First-principles data

cuprite Cu2O was studied in PBE, where its lattice constant a equals 4.298 Å. Measurements on it find a = 4.27 Å (cuprite).

Within PBEsol, a Ga_Sn center in SnSi5C6 (space group No. 146) (site fraction 1/4) is found to have a lattice constant a of 5.444 Å, a lattice constant c of 15.48 Å, a mean distance from the doped site to its 4 nearest neighbours of 2.017 Å and a change in volume per atom of -1.100 %.

Within PBE, HfZr2N3 (space group No. 11) is found to have a lattice constant a of 5.613 Å, a lattice constant b of 3.233 Å, a lattice constant c of 7.930 Å, a density of 9.300 g/cm³, a mean distance to the nearest neighbour of 2.265 Å and a β of the conventional cell of 90.04 °.

Cd substituting for In (next to 1 In and 3 Se) in In2TeSe (space group P63mc) (1 in 16) was studied in r2SCAN+D3(BJ), where its lattice constant a equals 4.191 Å, its lattice constant c equals 17.19 Å, its mean distance from the doped site to its 4 nearest neighbours equals 2.705 Å and its change in volume per atom equals -1.116 %.

Within PBEsol, CuMnSb (space group No. 119) is found to have a lattice constant a of 4.240 Å and a lattice constant c of 5.934 Å.

Cd substituting for Al (site 4 of 4) in GaAl4As5 (space group Cm) (1 in 20) was studied in PBEsol, where its lattice constant a equals 13.34 Å, its lattice constant b equals 4.022 Å, its lattice constant c equals 9.830 Å, its mean distance from the doped site to its 4 nearest neighbours equals 2.582 Å and its change in volume per atom equals 0.681 %.

Within PBEsol, CoNiAl2 (space group No. 51) is found to have a lattice constant a of 4.046 Å, a lattice constant b of 2.806 Å, a lattice constant c of 8.109 Å, a density of 6.191 g/cm³, a mean distance to the nearest neighbour of 2.452 Å and a shortest distance between two atoms of 2.447 Å.

Within PBEsol, Ge3Si11 (space group No. 8) is found to have a lattice constant a of 27.65 Å, a lattice constant b of 3.876 Å and a lattice constant c of 5.476 Å.